First-principles data

ωB97X-D3(BJ) gives gaseous TeMe(NCO)⁻ (doublet, anion of: (isocyanato)(methyl)tellurium) a distance from the tellurium centre to a ligand carbon atom of 2.131 Å, a Te–N distance of 2.652 Å and a C–Te–N valence angle of 77 °.
PBE0-D3(BJ) predicts that gaseous Te(CF3)2 has a Te-C bond distance, center to ligand of 2.179 Å, a q_IAO of the central Te of 0.30 e and a QTAIM charge on the central Te of 0.58 e.